DFT results

r2SCAN meta-GGA run on PtAgCuAl3 [Pmm2], neutral Pt_Ag center, calculated in a cell of 24 atoms finished: mean outward NN displacement Δr around the defect = -0.049 Å, largest displacement of a host atom = 0.085 Å
DFT (PBEsol) run on Cs2PdAuO4 [Amm2] (remark: without LO-TO splitting) finished: maximum zone-center phonon frequency (no LO-TO splitting) = 598 cm^-1
SevenNet-0+D3(BJ) (machine-learned potential) run on BaTl2O2 [R-3m] finished: bulk modulus B_0 = 33 GPa
HSE06 hybrid DFT run on VPd3(0001) slab [P63/mmc], 6.6 Å slab finished: calculated energy band gap = 0.00 eV
r2SCAN+rVV10 run on ZrSSe [P63mc], neutral O interstitial, 24-atom cell, from the pure elements (remark: doubtful: it includes the strain energy of another functional's geometry) finished: defect formation energy = -1.26 eV
DFT (PBEsol) run on Zr3Ru2NiGa3(10-10) slab [P-62m], 6.1 Å slab finished: surface energy per unit area = 2.20 J m⁻²
DFT (PBEsol) run on CaPd2Sn [Pmmn] finished: ΔH_f = -0.73 eV/atom
r2SCAN meta-GGA run on CaCuSn [P-62m], (10-10) surface, 6.4 Å film finished: vacuum work function = 2.90 eV
PET-OMat-S (machine-learned potential) run on Ca2Mg3Ag [P63/mmc], (10-10) surface, 10.5 Å film finished: surface energy per unit area = 0.60 J m⁻²
HSE03 run on MgLa2Rh3Ge4 [P-4m2], K_La center, substitution level 1/8 finished: average DOS within approximately ±0.4 eV of the Fermi level = 0.516 states/eV per atom
r2SCAN+D4 run on USb2O6 [C2/m], nanosheet, 2-layer slab finished: cleavage energy = 0.51 J m⁻²
r2SCAN meta-GGA run on CaNiSi3 [I4mm], neutral V_Si center (5-fold site), calculated in a cell of 25 atoms finished: average DOS within approximately ±0.4 eV of the Fermi level = 0.264 states/eV per atom
TASK run on CdI2-type SiS2 [P-3m1], Ga_Si center, substitution level 1/9 finished: calculated largest energy gap near the Fermi level = 2.162 eV, calculated gap between the highest occupied and lowest unoccupied levels = 0.000 eV
r2SCAN-L run on Ba2PdPtS12 [P-1] finished: m_h* (harmonic average over directions) = 1.202 m_e
r2SCAN meta-GGA run on Ba2PbF6(001) slab [Immm], 12.8 Å slab (remark: doubtful) finished: calculated min. direct gap = 5.619 eV
DFT (PBEsol) run on Ca4FeO5 [I4/m], (110) surface, 10.4 Å film finished: calculated energy band gap = 0.00 eV